First-principles data

We ran HSE on Mn4C [Pm-3m] (on the lattice of Mn4N) and found that its net magnetic moment is 3.14 μB/atom.
We ran AM05 on Co$_{3}$W [Pm$\bar{3}$n, #223] (spins ferromagnetic) and found that its net magnetic moment is 0.65 μB/atom.
When VBa$_{2}$O$_{3}$H [Immm, #71] is calculated with r²SCAN+rVV10, the net magnetic moment is 0.00 μB/atom.
We ran HSE12 on BaFe4O7 [P63/m] (+0.75% uniaxial strain along [1-100]) (remark: not the ground state) and found that its net magnetic moment is 1.67 μB/atom.
When Mn$_{6}$V$_{5}$Si [Cmmm, #65] is calculated with r²SCAN (remark: doubtful), the net magnetic moment is 0.42 μB/atom.
We ran GGA-PBEsol on Cu$_{2}$Co$_{20}$FeMn [Amm2, #38] (remark: doubtful) and found that its net magnetic moment is 1.24 μB/atom.
When CdNi$_{3}$ [I4/mmm, #139] (on the lattice of Ni3Ga) is calculated with r²SCAN, the net magnetic moment is 0.32 μB/atom.
We ran HSEsol on Ni$_{2}$CrCa$_{5}$O$_{8}$ [P4/mmm, #123] and found that its net magnetic moment is 0.41 μB/atom.